Calculated properties

Q: What does rev-vdW-DF2 give for the band of the symmetric N-C stretch of CH3 bonded to N (mixed with the rock of CH3 bonded to N; one mode per cell) at the reacting site after the step O-H* + O-Hf(C5H5)(NMe2)2* → (O)2Hf(C5H5)(NMe2)* + HNMe2 (earlier: HfCp(NMe2)3 binds at O-H and loses NMe2 as HNMe2) on amorphous SiO2 slab bearing 4.1 OH per square nanometer of surface (cell covering 1.5 square nanometres) (remark: not checked against measurements; one small patch, and a learned potential made the glass; the product may have lower forms)?
A: The IR intensity per cell with the field normal to the surface is 31 km/mol.

Task: estimate the rev-vdW-DF2 result for the band of the Si-H stretch of SiH bonded to three Si (2 modes per cell) at the reacting site before the step Si2H5* → SiH* + SiH4(g) (at two bonded surface atoms (Si-Si2H5 and Si-H)) on otherwise H-covered Si(110) (1.3 nm² cell) (remark: not checked against measurements).
Answer: IR intensity per cell with the field normal to the surface 12 km/mol